Calculated properties

Crystal  Case  Theory  Remark  Result
low-density a-InGaZnO4 model with ρ = 4.75 g·cm⁻³  In atom (bonded to 5 O; to 6 O without the defect; 2.17 Å from the defect) at an O vacancy (charge +2; the missing O was bonded to 2 In, 1 Ga and 1 Zn; nearest metals Ga at 2.1 Å, In at 2.2 Å, In at 2.7 Å, Zn at 2.9 Å and Ga at 3.1 Å)  r2SCAN meta-GGA  not checked against measurements; a learned potential made the glass; includes a lasting rearrangement of the glass; without the cell's charged background, about 0.2 eV higher per unit of positive charge; with the core hole its sign may differ  initial-state In 1s binding-energy shift (relative to its element's mean in the defect-free film) 0.98 eV; initial-state In 1s binding-energy shift (relative to the same atom without the defect) 0.63 eV
(101) face of α-cristobalite (SiO2) bearing 4.9 single silanol groups per square nanometer  reaction O-H* + Ru(EtCp)2 → O-Ru(EtCp)* + EtCpH (Ru(EtCp)2 = bis(ethylcyclopentadienyl)ruthenium) at a full inhibitor layer of (dimethylamino)trimethylsilane (bound by SiMe3(NMe2) + H* → SiC3H9* + C2H7N; 2.5 per nm²), less one molecule per cell,, 1.63 nm² cell  optB88-vdW//r2SCAN+rVV10  not checked against measurements  reaction energy (from the separated reactants to the adsorbed products) 0.25 eV